Calculated properties

ordered Mg0.25Zn0.75O in Pm, Pm configuration, 42% heteroatomic pairs; rigid-ion Morse (force field); energy difference ΔE with respect to the Pm arrangement having 38% dissimilar-atom pairs: -0.173 meV atom⁻¹
Ga3AlN4 in Cm; GFN1-xTB (tight binding); energy difference ΔE with respect to the Pm arrangement having 38% dissimilar-atom pairs: -4.436 meV atom⁻¹